Crystal  Space group  System  Method  Result
YGeO  P4/nmm  -  r2SCAN  calculated VBM–CBM gap 0.00 eV
V₂Mo₃O₁₂  P2₁2₁2  -  r2SCAN+U  magnetic moment 0.00 μB/atom
MgZn3Te4  I-42m  (102) surface  r2SCAN  Ead (intact H₂, r2SCAN) -0.09 eV
TiTaTe4  P2/m  -  r2SCAN+rVV10  mean atomic volume 27.4 A^3/atom